Computed values

AlIr₂ (space group Pnma)
functional: DFT (r2SCAN)
B_0: 280 GPa

Cu₂Ba₄O₇ (space group Cmmm)
functional: DFT (r2SCAN)
B_0: 48 GPa

Be₂Pd (space group Fddd)
functional: DFT (r2SCAN)
B_0: 166 GPa

CuAsSe (space group Pnma)
functional: r²SCAN+rVV10
B_0: 72 GPa

AlS (space group R3m)
functional: DFT (r2SCAN)
B_0: 25 GPa

Pt₂LaSrP₂ (space group P6̄m2)
functional: DFT (r2SCAN)
B_0: 104 GPa

Co₃Fe₂Ge (space group Immm)
functional: DFT (r2SCAN)
B_0: 202 GPa

Ba₂SiSe₂S₂ (space group P2₁/m)
functional: r²SCAN+rVV10
B_0: 35 GPa

V₈NbSc₇O₃₂ (space group C2)
functional: DFT (r2SCAN)
B_0: 155 GPa

Cr₃Al₂CuS₈ (space group R3m)
functional: DFT (r2SCAN)
B_0: 98 GPa

Ta18HgGe11 (space group C2)
functional: DFT (r2SCAN)
B_0: 203 GPa

Ba3Al2N4 (space group Pnna)
functional: DFT (r2SCAN)
B_0: 84 GPa

CoAl31Bi16P16 (space group C2)
functional: r²SCAN+rVV10
B_0: 66 GPa

MnIn15Sb8P8 (space group C2)
functional: r²SCAN+rVV10
B_0: 56 GPa

MgHg4Te5 (space group I-4m2)
functional: r²SCAN+rVV10
B_0: 42 GPa

HgCa₂ (space group Pnma)
functional: r²SCAN+rVV10
B_0: 32 GPa

Ga₃Mn₅ (space group Cmmm)
functional: DFT (r2SCAN)
B_0: 79 GPa

orthorhombic SnTi₃
functional: DFT (r2SCAN)
B_0: 110 GPa

LaAsS (space group Pnma)
functional: DFT (r2SCAN)
B_0: 76 GPa

NiOHF (space group R3m)
functional: r²SCAN+U+rVV10
B_0: 83 GPa

RaCa₇Nb₈O₃₂ (space group P1)
functional: DFT (r2SCAN)
B_0: 95 GPa

Cr₅AgS₈ (space group P2₁/m)
functional: DFT (r2SCAN)
B_0: 65 GPa

K2Ag2GeSe4 (space group Fddd)
functional: DFT (r2SCAN)
B_0: 22 GPa

Pt₂Mg₉Sr (space group I4₁/amd)
functional: DFT-PBEsol
B_0: 50 GPa